Calculated properties

H-terminated diamond(100)-(2×1) with one H per dimer atom, etch step (*C)2(*CH)CH + H(g) → (*C)(*CH)CH2 + *C• (H• breaking the C-C back bond), cell area 1.01 nm² | ωB97M-V//r²SCAN+rVV10 with a CCSD(T) cluster correction (remark: not checked against measurements) | E_ads before reaction (negative = bound) 0.03 eV | product energy with respect to the separated reactants 0.78 eV
bare hexagonal La2O3(0001), Cl atom (bonded to Mo) of intact adsorbed MoO2Cl2, coverage 0.83 per nm² | PBEsol ΔSCF on r²SCAN+rVV10 geometries (remark: not checked against measurements; a little less sure, as it converged slowly) | Cl 2p3/2 BE shift (reference: Cl attached to Mo in MoO₂Cl₂ vapor) -3.58 eV